Computed values

We ran MACE-MPA-0 (machine-learned potential) on Sc4Ga3Ge (space group Pmm2) and found that its Voigt–Reuss–Hill shear modulus is 45.97 GPa, its Young's modulus (Voigt–Reuss–Hill average) is 114.7 GPa, its Poisson's ratio from the Hill-averaged bulk and shear moduli is 0.247, its aggregate compressional wave velocity V$_{P}$ is 5.325 km/s, its aggregate shear-wave velocity V$_{S}$ is 3.086 km/s and its Debye temperature (elastic) is 376.6 K.